[rev-vdW-DF2] monoclinic HfSn3S6Se2 in Pm, No. 6, neutral missing tin atom (v_Sn) (next to 2 S and 4 Se), pure-element reservoirs, 24-atom supercell (remark: doubtful): formation enthalpy = 3.2 eV
[DFT-r2SCAN] tetragonal barium gold silicide (BaAu3Si) in I4mm, No. 107: DOS near E_F (about ±0.4 eV) = 0.398 states/eV per atom
[r2SCAN+D3(BJ)] monoclinic zirconium trisulphide in P21/m, No. 11: ⟨d_NN⟩ for S = 2.241 angstrom
[r2SCAN+rVV10] tetragonal rubidium copper titanium sulfide (Rb2Cu2TiS4) in P42/mcm, No. 132, zirconium dopant on a titanium site (Zr_Ti), sublattice concentration 1/4: ΔE_sub = 0.1 eV
[DFT-r2SCAN] tetragonal Cd7Se5Te2 in I-4m2, No. 119: cell parameter a = 4.435 angstrom, c-axis lattice parameter = 43.55 angstrom
[ωB97X] tetragonal AgAlGeSe4 in I-4, No. 82: theoretical maximum bandgap in the neighbourhood of the Fermi energy = 6.805 eV, theoretical ε(lowest unoccupied) − ε(highest occupied) = 6.805 eV [observed: AgAlGeSe4 (phase not stated): band gap = 2.02 eV]
[DFT (LDA)] ordered Mg2In2.5Ga0.5, film with its surfaces parallel to the (001) planes, about 14 Å thick, orientation given in the ordered crystal's axes, with mercury in place of the outermost indium: work function Φ = 4.1 eV
[DFT-PBEsol] orthorhombic Zr-Zn compound Zr2Zn3(110) surface in Fdd2, No. 43, film thickness 7.7 Å: DOS near E_F (about ±0.2 eV) = 0.969 states/eV per atom